{"formula": "bare CoSi2(111), ending in a Si-Co-Si trilayer", "case": "surface Co atom (bonded to 7 Si, and to Hf of the adsorbate; 0.6 Å below the adsorbate-free surface's top heavy atom; one of 3 alike) beside reacted HfI4 (split into HfI3 (on Co and Si) and I (on Co and Si)), coverage 0.91 per nm²", "xc": "r²SCAN+rVV10", "remark": "other products may be lower", "shortest Co-Si bond distance [angstrom]": 2.25, "distance from Co to its farthest bonded Si neighbor [angstrom]": 2.37, "length of the Co-Hf bond to the adsorbed species [angstrom]": 2.91}